Simulation summary

| formula | case | method | remark | result |
|---|---|---|---|---|
| polar Pca2₁ phase of ZrO<sub>2</sub> with 12.5 cat.% La and compensating vacancies on 3.12% of O sites | biaxially strained (0%) (111) film, one Zr<sub>28</sub>La<sub>4</sub>O<sub>62</sub> special quasi-random supercell, monodomain state, direction 1 the long axis and direction 3 the polar axis, with P measured from fluorite | DFT (PBEsol) | not checked against measurements; the polar phase is strongly distorted | C<sub>11</sub> 287 GPa; C<sub>22</sub> 362 GPa; C<sub>33</sub> 350 GPa; C<sub>23</sub> 131 GPa; C<sub>13</sub> 96 GPa; C<sub>12</sub> 118 GPa |
| wurtzite AlN with Sc on 25% of the cation sites, with the dopants filling adjacent basal planes in turn | stress-free, Al36Sc12N48 cell, single domain | DFT (PBEsol) | - | C<sub>11</sub> 316 GPa; C<sub>12</sub> 121 GPa; C<sub>13</sub> 119 GPa; C<sub>33</sub> 284 GPa; C<sub>44</sub> 64 GPa |
| polar Pca2₁ phase of Hf<sub>0.5</sub>Zr<sub>0.5</sub>O<sub>2</sub> with 6.25 cat.% Ca and compensating vacancies on 3.12% of O sites | biaxially strained (-2%) (111) film, one Hf<sub>15</sub>Zr<sub>15</sub>Ca<sub>2</sub>O<sub>62</sub> special quasi-random supercell, monodomain state, direction 1 the long axis and direction 3 the polar axis, with P measured from fluorite | DFT (r2SCAN) | not checked against measurements | C<sub>11</sub> 382 GPa; C<sub>22</sub> 379 GPa; C<sub>33</sub> 384 GPa; C<sub>23</sub> 131 GPa; C<sub>13</sub> 131 GPa; C<sub>12</sub> 162 GPa |
| wurtzite ZnO with Ca on 8.33% of the cation sites | (0001) film at -2% biaxial strain, one quasi-random Zn44Ca4O48 cell, single domain | DFT (r2SCAN) | not checked against measurements | C<sub>11</sub> 199 GPa; C<sub>12</sub> 129 GPa; C<sub>13</sub> 118 GPa; C<sub>33</sub> 228 GPa; C<sub>44</sub> 31 GPa |
| ZrO<sub>2</sub> (polar orthorhombic, No. 29) doped with La on 6.25% of cation sites and F on 3.12% of anion sites | stress-free, one Zr<sub>30</sub>La<sub>2</sub>O<sub>62</sub>F<sub>2</sub> SQS, monodomain, 1 = long axis, 3 = polarization direction with fluorite as the nonpolar reference | DFT (LDA) | not checked against measurements | C<sub>11</sub> 365 GPa; C<sub>22</sub> 379 GPa; C<sub>33</sub> 363 GPa; C<sub>23</sub> 139 GPa; C<sub>13</sub> 126 GPa; C<sub>12</sub> 158 GPa |
| wurtzite AlN with In on 4.17% of the cation sites and Lu on 4.17% of the cation sites | stress-free, one quasi-random Al44In2Lu2N48 cell, single domain | DFT (PBEsol) | not checked against measurements | C<sub>11</sub> 350 GPa; C<sub>12</sub> 135 GPa; C<sub>13</sub> 110 GPa; C<sub>33</sub> 325 GPa; C<sub>44</sub> 102 GPa |
| germanium-doped ZrO<sub>2</sub> in the polar Pca2_1 phase, Ge on 6.25% of cation sites | biaxially strained (+2%) (111) film, one Zr<sub>30</sub>Ge<sub>2</sub>O<sub>64</sub> special quasi-random supercell, monodomain state, direction 1 the long axis and direction 3 the polar axis, with P measured from fluorite | DFT (r2SCAN) | not checked against measurements; the polar phase is strongly distorted | C<sub>11</sub> 198 GPa; C<sub>22</sub> 344 GPa; C<sub>33</sub> 357 GPa; C<sub>23</sub> 116 GPa; C<sub>13</sub> 46 GPa; C<sub>12</sub> 72 GPa |
| layered Al-doped Pca2₁ HfO<sub>2</sub>, Al on 12.5% of cation sites filling adjacent cation planes ⊥ b in turn, with compensating vacancies on 3.12% of O sites | fully relaxed (zero stress), Hf<sub>28</sub>Al<sub>4</sub>O<sub>62</sub> supercell, single ferroelectric domain, Voigt axes 1 ∥ long lattice vector and 3 ∥ P counted from fluorite | hybrid DFT (HSE06) | not checked against measurements | C<sub>11</sub> 325 GPa; C<sub>22</sub> 379 GPa; C<sub>33</sub> 362 GPa; C<sub>23</sub> 119 GPa; C<sub>13</sub> 89 GPa; C<sub>12</sub> 124 GPa |